We ran PBE0 on LuBO3 (P63/m, No. 176) and found that its high-frequency dielectric constant is 3.00, its min ω_opt(Γ) is 71 cm-1 and its highest phonon frequency at Γ with the non-analytical term correction is 1411 cm-1.
We ran DFT (r2SCAN) on CsRbHfWB2O9 (P21, No. 4) and found that its computed E_g (direct) is 4.59 eV.
When K2FeGeO4 (I-4) is calculated with r²SCAN+U, the bulk modulus B_0 is 64 GPa.
When FeGa(110) (P4/mmm, No. 123) is calculated with DFT (r2SCAN), the vacuum work function is 4.55 eV.
When CsBr2Cl (P63/mmc) is calculated with HSE06+D3, the computed E_gap is 2.50 eV.
We ran r²SCAN+U on CaV4O9 (P4/n) (remark: the magnetic order is undecided) and found that its maximum atomic magnetic moment μ_max is 0.70 Bohr magnetons, its μ_0M is 0.00 T and its energetic preference for ferromagnetism over the lowest-lying alternative ordering is -3 meV per magnetic atom.
We ran r²SCAN+U on Cu2V2O7 (P21/c, No. 14) and found that its formation energy is -1.77 eV per atom.
When Pd2AgHg (P4/mmm) is calculated with DFT (r2SCAN), the atomic volume is 16.8 Å³ per atom.
We ran hybrid DFT (HSE06) on Be2Ga4Sn2GeO14 (P1, No. 1) and found that its computed E_gap is 4.30 eV.
We ran AMSET without the carriers' screening of phonons (r²SCAN's bands fitted to HSE06's, with spin-orbit coupling) on BaPTe3 (P21/c, No. 14) (temperature: 900, bands: hse06, carriers: holes, doping: 19) and found that its S (AMSET, p = 10¹⁹ cm⁻³, T = 900 K) is 515 uV/K, its AMSET-calculated p-type power factor maximized over carrier concentration at 900 K is 1.3 μW/(cm K²), its (S²σ)_max for hole doping along the highest-PF axis (AMSET, T = 900 K) is 1.5 μW/(cm K²), its ratio of the maximum p-type power factor along the best axis to the worst-axis power factor at the same carrier concentration (AMSET, 900 K) is 1.6 and its peak p-type ZT at 900 K with an assumed lattice thermal conductivity is 0.11.
When Mg3CdZn4Si6As12S2 (Pmm2, No. 25) is calculated with r²SCANh, the net spin moment is 0.00 μB/atom.
We ran r²SCAN with the gap of HSE06, with independent particles on PbTiS3 (Pnma) and found that its imaginary part of the film's refractive index at 248 nm is 2.12 and its refractive index n of the film at 248 nm is 2.79.
We ran r²SCAN+rVV10 on Hg3ZnS4 (P-43m, No. 215) and found that its net spin moment is 0.00 μB/atom.
We ran r²SCAN+rVV10 on LaBi2 (P21/c, No. 14) and found that its bulk modulus B_0 is 49 GPa.
We ran DFT (r2SCAN) on ScMnFeAl (F-43m, No. 216) and found that its atomic volume is 14.8 Å³ per atom.
When K2NiF4-type Sr2TiO4 is calculated with G₀W₀@r²SCAN, with spin-orbit coupling where it matters, at 300 K, the electron DOS effective mass (G0W0) is 2.05 m_0.
We ran hybrid DFT (HSE06) on NaSiB6 (Cmce, No. 64) and found that its computed E_gap is 2.90 eV.
When Sc2ZrN3 (P-3m1, No. 164) is calculated with DFT (r2SCAN), the minimum plasma frequency over polarization directions is 3.55 eV, the median-to-maximum ratio of the plasma frequencies along the three principal axes is 1, the solar absorptance α_s (flat surface) is 44 %, the visible light transmission (VLT) at 200 nm film thickness is 31 %, the LSPR quality factor −ε′/ε″ (λ = 555 nm) is 0.00 and the R(555 nm) is 4 %.
We ran DFT (r2SCAN) on Rb4SnO4 (P212121, No. 19) and found that its shear modulus μ is 12 GPa and its elastic modulus is 31 GPa.
When Sn2Se3 (Pnma, No. 62) is calculated with r²SCAN+rVV10, the computed E_gap is 0.35 eV.
We ran phonons at Γ and the response to a field (r²SCAN+rVV10) on HgTe6 (C2, No. 5) (temperature: 300, bands: hse06, carriers: electrons, doping: 19) and found that its static dielectric constant ε_s (AMSET input) is 43.1 and its polar phonon effective energy ħω_eff is 11 meV.
When Tb2Al (Pnma, No. 62) is calculated with DFT (r2SCAN), the shear modulus μ is 30 GPa and the elastic modulus is 77 GPa.
When HgW2Se4 (P-3m1, No. 164) is calculated with r²SCAN+rVV10, the mass density is 9.63 g cm⁻³, the energy above the lowest-energy combination of other phases is 14 meV per atom and the atomisation energy per atom is 4.54 eV per atom.
When KMg4(PO4)3 (Pnnm) is calculated with DFT (r2SCAN), the net spin moment is 0.00 μB/atom.
We ran DFT (r2SCAN) on the (11-21) surface of LiCaAsO4 (P31c) (remark: perhaps lowered by a distortion) and found that its γ_surf is 0.92 J/m^2.
When NaPbBiTe3 (Imm2, No. 44) is calculated with DFT (r2SCAN), the atomic volume is 33.5 Å³ per atom.
When FeAl2Si (P42/mnm) is calculated with DFT (r2SCAN), the bulk modulus B_0 is 125 GPa.
When BaInP2N5 (P212121, No. 19) (wavelength: 248, thickness: 2000, diameter: 50, bias: 3, gap: HSE06, bands: semilocal) is calculated with HSE06, with r²SCAN's spin-orbit correction, the computed absorber energy bandgap (E_g) in the photodiode is 3.77 eV.
We ran DFT (r2SCAN) on pyrite-type MnSe2 (Pa-3) and found that its r2SCAN full-QHA average linear CTE at 300 K is 13.2 ×10⁻⁶ K⁻¹ and its percentage of the positive CTE contribution offset by negative-Grüneisen modes at 300 K (r2SCAN) is 0.00 %. Measurements on it find a linear thermal expansion coefficient of 20 10⁻⁶/K (pyrite, 346 to 795 K, lattice constant vs temperature).
We ran r²SCANh on SrMg2Ga2N4 (P4/m, No. 83) and found that its atomic volume is 12.7 Å³ per atom.
We ran r²SCANh on WO3 (P21/c, No. 14) and found that its static k value is 30.5. As measured, WO3 (monoclinic, P21/c) has a static permittivity of 1000 (298 K, approximate value).
When LiAu7 (Fm-3m, No. 225) is calculated with DFT (r2SCAN), the mass density is 16.84 g cm⁻³, the energy above the lowest-energy combination of other phases is 14 meV per atom, the atomisation energy per atom is 3.36 eV per atom and the N(E_F) is 0.26 per eV per atom.